Calculated properties

Compound & Space group & System & Method & Remark & Result \\
\hline
WPd4 & R-3m, no. 166 & - & HSE & doubtful: it includes the strain energy of another functional's geometry & formation energy from the elements 0.0 eV atom⁻¹ \\
HfTaNb(11-20) slab & P3m1, no. 156 & 4.7 Å thick & r²SCAN & - & mean density of states in a window of roughly ±0.2 eV centred on E_F 1.242 states/eV per atom \\